According to hybrid DFT (HSE06), TlAlSBr₂ (P2₁2₁2₁) has a calculated lowest direct bandgap of 4.21 eV.
According to r²SCANh, LiBaIn₂Cl₅ (P-42m) has a calculated lowest direct bandgap of 3.77 eV, a crystal density of 3.07 g/cm^3 and a decomposition energy (negative if stable) of 137 meV/atom.
At the hybrid DFT (HSE06) level, Rb2SeBr6 (Fm-3m) shows a calculated lowest direct bandgap of 2.68 eV.
At the hybrid DFT (HSE06) level, CaZrSiO₅ (C2/c) shows a calculated lowest direct bandgap of 6.29 eV.
At the r²SCAN+U level, K₂CoFeO₄ (I-4) shows a calculated lowest direct bandgap of 1.28 eV.
According to hybrid DFT (HSE06), Pb5Ge3O11 (P-6) has a calculated lowest direct bandgap of 3.46 eV. In experiments on Pb5Ge3O11 (P3), the band gap is 3.2 eV (single crystal, approximate).
At the hybrid DFT (HSE06) level, RbF₃ (R-3m) shows a calculated lowest direct bandgap of 4.44 eV.
According to hybrid DFT (HSE06), Al2GeAs2Te (R3m) has a calculated lowest direct bandgap of 1.43 eV.
At the r²SCANh level, LaScS3 (Pnma) shows a calculated lowest direct bandgap of 2.73 eV, a crystal density of 4.07 g/cm^3 and a decomposition energy (negative if stable) of -26 meV/atom.
At the HSE06+D3 level, NaLiThN₂ (P-3m1) shows a calculated lowest direct bandgap of 3.28 eV, a crystal density of 7.07 g/cm^3 and a decomposition energy (negative if stable) of 7 meV/atom.
According to DFT (PBE), RbAuF₄ (I4/mcm) has a calculated lowest direct bandgap of 2.49 eV.
At the r²SCAN+rVV10 level, Ag2ReBr6 (R-3) shows a calculated lowest direct bandgap of 1.49 eV.